{"compound": "Ru2B3", "space_group": "P63/mmc", "system": "Ta as a dilute alloying solute", "method": "DFT (r2SCAN)", "Ru-site substitutional solution enthalpy of Ta [eV]": -0.46, "enthalpy of solution of Ta substituting for Ru at the solubility limit [eV]": 1.51, "volume change per Ta atom substituting for Ru [Å^3]": 4.4, "solute–vacancy binding energy of Ta substituting for Ru [eV]": 0.00}